{"compound": "La₂Zn", "space_group": "Cmcm", "method": "PET-MAD-S 1.6 (machine-learned potential)", "remark": "doubtful: it relaxed to a cell whose proportions differ from the given one's by over 8%; without LO-TO splitting", "highest zone-center phonon [cm-1]": 126}
{"compound": "α-GeTe", "space_group": "R3m", "method": "MACE-MPA-0 (machine-learned potential)", "remark": "without LO-TO splitting", "highest zone-center phonon [cm-1]": 140, "experiment": "highest zone-centre phonon = 122 cm⁻¹ (rhombohedral, A1 mode, Raman)"}
{"compound": "MoN₂ (molybdenum dinitride)", "space_group": "P6̄m2", "method": "DFT (PBEsol)", "remark": "without LO-TO splitting", "highest zone-center phonon [cm-1]": 1102}
{"compound": "In₂Zn₃PdZr₂", "space_group": "P4̄m2", "method": "DFT (PBEsol)", "remark": "without LO-TO splitting", "highest zone-center phonon [cm-1]": 211}
{"compound": "Au₂BaP₄", "space_group": "Fddd", "system": "-1% equibiaxial strain in (010)", "method": "DFT (PBEsol)", "remark": "without LO-TO splitting", "highest zone-center phonon [cm-1]": 441}
{"compound": "In₃AuBa₂", "space_group": "Cm", "system": "pressure: 2 GPa", "method": "DFT (r2SCAN)", "remark": "without LO-TO splitting", "highest zone-center phonon [cm-1]": 147}
{"compound": "ordered Zn₀.₂₅Hg₀.₇₅Se", "space_group": "I4̄2m", "method": "Stillinger-Weber (force field)", "remark": "without LO-TO splitting", "highest zone-center phonon [cm-1]": 294}
{"compound": "cubic cadmium peroxide", "space_group": "Pa3̄", "method": "DFT (r2SCAN)", "remark": "without LO-TO splitting", "highest zone-center phonon [cm-1]": 875}
{"compound": "AlInBP₃", "space_group": "Cm", "method": "DFT (PBEsol)", "remark": "without LO-TO splitting", "highest zone-center phonon [cm-1]": 685}
{"compound": "Mn₂BaSb₂", "space_group": "I4/mmm", "method": "MACE-MPA-0 (machine-learned potential)", "remark": "not the ground state; without LO-TO splitting", "highest zone-center phonon [cm-1]": 165}
{"compound": "Al₄CuIr₃", "space_group": "P4/mmm", "method": "DFT (PBEsol)", "remark": "without LO-TO splitting", "highest zone-center phonon [cm-1]": 436}
{"compound": "IrRuZrSc", "space_group": "F4̄3m", "method": "DFT (r2SCAN)", "remark": "without LO-TO splitting", "highest zone-center phonon [cm-1]": 262}
{"compound": "InAu₂Y₃", "space_group": "P4/mmm", "system": "+2% biaxial (100) strain at constant perpendicular cell length", "method": "DFT (PBEsol)", "remark": "without LO-TO splitting", "highest zone-center phonon [cm-1]": 157}
{"compound": "Pt2CuZn", "space_group": "Cmmm", "method": "PET-OMat-S (machine-learned potential)", "remark": "without LO-TO splitting", "highest zone-center phonon [cm-1]": 219}
{"compound": "chalcopyrite Ga₀.₅Al₀.₅N", "system": "-2.25% biaxial (001) strain at constant perpendicular cell length", "method": "DFT (r2SCAN)", "remark": "without LO-TO splitting", "highest zone-center phonon [cm-1]": 779}
{"compound": "Ca₂N₂S", "space_group": "C2/c", "method": "hybrid DFT (HSE06)", "remark": "without LO-TO splitting", "highest zone-center phonon [cm-1]": 1629}